crystal & symmetry & system & method & remark & result & expt. \\
\hline
MgZnGeSb2 & P-6m2 & - & MACE-MPA-0 (machine-learned potential) & - & volume 27.2 Å³ per atom & - \\
Zr$_{2}$LaNaO$_{6}$ & P4/mmm & - & MACE-MPA-0 (machine-learned potential) & - & shear modulus (Hill average) 69.29 GPa; Young's modulus (Hill average) 182.5 GPa; elastic constant C11 295.8 GPa; elastic constant C12 82.23 GPa; elastic constant C13 105.8 GPa; elastic constant C33 322.4 GPa & - \\
Bi$_{3}$La & Pm-3m & - & PBE+D3 & - & Poisson's ratio (Hill average) 0.418 & - \\
TaSi2C3 & P3m1 & +1% biaxial strain in the (11-20) plane, other dimensions held & PBE & - & mean distance to the nearest neighbour 1.955 Å; shortest distance from Si to its first shell of neighbours 1.922 Å; longest distance from Si to its first shell of neighbours 1.978 Å & - \\
WO3 & Cmcm & - & revPBE & - & electron effective mass 0.39 electron masses & WO3 (P21/c): electron mass = 0.9 m_e (298 K, approximate value) \\
ordered SnSe$_{0.8}$Te$_{0.2}$ & I-4m2 & - & PBEsol & - & computed band gap 0.00 eV & SnSe0.8Te0.2 (alloy, Pnma): optical gap = 0.6 eV (298 K, Te content approximately 20%, near solubility limit) \\
SnCdO$_{3}$ & R32 & - & PBEsol & doubtful & hole mass (harmonic mean over directions) 1.585 m_e & - \\
Ti3NbCo8 & P-4m2 & +2% uniaxial strain along [110], other dimensions held & PBEsol & - & mean distance to the nearest neighbour 2.448 Å; shortest distance from Ti to its first shell of neighbours 2.696 Å; longest distance from Ti to its first shell of neighbours 2.881 Å & - \\